Calculated properties

Crystal & Case & Functional & Remark & Result \\
\hline
short-circuited CoSi₂/o-Hf₀.₅Zr₀.₅O₂/CoSi₂ heterostructure (polar Pca2_1 phase, Co-terminated electrodes, all layers (001)-oriented) & 8 cation planes thick, ordered alloy, fluorite-type CoSi2 strained to fit the film, abrupt single-domain model, polarization counted from cubic fluorite, polarized from bottom to top, with one O vacancy in the outermost layer at the top interface, one per 53 Å², neutral cell & RPBE on r2SCAN+rVV10 geometries & not checked against measurements; the electrode is strained by up to 5.1% & ΔE_vac (ref. O₂, 0 K, uncorrected) 4.20 eV \\
orthorhombic (Pca2_1) Hf₀.₅Zr₀.₅O₂(111) ferroelectric capacitor with Ru(0001) electrodes at zero bias & 6 cation planes thick, ordered alloy, hcp Ru strained to fit the film, abrupt single-domain model, polarization counted from cubic fluorite, polarized from bottom to top, with one O vacancy just above cation plane 4 from the bottom (by its place in the cubic fluorite), on a site that is fourfold in the bulk, one per 45 Å², neutral cell & PBEsol with a finer k-mesh on r2SCAN+rVV10 geometries & not checked against measurements & ΔE_vac (ref. O₂, 0 K, uncorrected) 5.99 eV \\
ferroelectric o-phase (Pca21) Hf₀.₅Zr₀.₅O₂ (001) layer between two grounded Ti-terminated TiN (111) contacts & 8 cation planes thick, ordered alloy, rock-salt TiN strained to fit the film, abrupt single-domain model, polarization counted from cubic fluorite, polarized from bottom to top, with one O vacancy between cation planes 4 and 5 from the bottom, on a site that is threefold in the bulk, one per 79 Å², neutral cell & LDA on r2SCAN+rVV10 geometries & not checked against measurements; the film became distorted at an interface & ΔE_vac (ref. O₂, 0 K, uncorrected) 6.88 eV \\
orthorhombic (Pca2_1) Hf₀.₅Zr₀.₅O₂(001) ferroelectric capacitor with Mo(110) electrodes at zero bias & 8 cation planes thick, ordered alloy, bcc Mo strained to fit the film, abrupt single-domain model, polarization counted from cubic fluorite, polarized from bottom to top, with one O vacancy between cation planes 7 and 8 from the bottom, on a site that is fourfold in the bulk, one per 79 Å², neutral cell & r2SCAN+rVV10 & not checked against measurements & ΔE_vac (ref. O₂, 0 K, uncorrected) 5.99 eV; defect-induced Bader electron gain of the bottom electrode's own atoms -0.01; number of electrons accepted from the defect by the atoms of the top electrode itself, from Bader charge analysis 0.05 \\
shorted Hf₀.₅Zr₀.₅O₂ FeCAP (Pca21 phase, (001) orientation) with RhAl(110) on both sides & 8 cation planes thick, ordered alloy, CsCl-type RhAl strained to fit the film, abrupt single-domain model, polarization counted from cubic fluorite, polarized from bottom to top, with one O vacancy in the outermost layer at the top interface, one per 79 Å², neutral cell & RPBE on r2SCAN+rVV10 geometries & not checked against measurements & ΔE_vac (ref. O₂, 0 K, uncorrected) 3.55 eV \\
short-circuited Rh(111)/Hf₀.₅Zr₀.₅O₂(111)/Rh(111) capacitor with the film in the ferroelectric Pca2_1 phase & 6 cation planes thick, ordered alloy, fcc Rh strained to fit the film, abrupt single-domain model, polarization counted from cubic fluorite, polarized from bottom to top, with one O vacancy just under cation plane 2 from the bottom (by its place in the cubic fluorite), on a site that is threefold in the bulk, one per 45 Å², neutral cell & LDA on r2SCAN+rVV10 geometries & not checked against measurements; the defect is spread over several sites & ΔE_vac (ref. O₂, 0 K, uncorrected) 4.62 eV \\
shorted Hf₀.₅Zr₀.₅O₂ FeCAP (Pca21 phase, (001) orientation) with RuAl(110) on both sides & 8 cation planes thick, ordered alloy, CsCl-type RuAl strained to fit the film, abrupt single-domain model, polarization counted from cubic fluorite, polarized from bottom to top, with one O vacancy in the outermost layer at the top interface, one per 79 Å², neutral cell & RPBE on r2SCAN+rVV10 geometries & not checked against measurements & ΔE_vac (ref. O₂, 0 K, uncorrected) 3.17 eV \\
ferroelectric o-phase (Pca21) Hf₀.₅Zr₀.₅O₂ (001) layer between two grounded O-terminated IrO₂ (100) contacts & 8 cation planes thick, ordered alloy, rutile IrO2 strained to fit the film, abrupt single-domain model, polarization counted from cubic fluorite, polarized from bottom to top, with one O vacancy in the outermost layer at the bottom interface, one per 79 Å², neutral cell & PBEsol with a finer k-mesh on r2SCAN+rVV10 geometries & not checked against measurements; includes a change in the film far from the defect; the film became distorted at an interface & ΔE_vac (ref. O₂, 0 K, uncorrected) 2.48 eV \\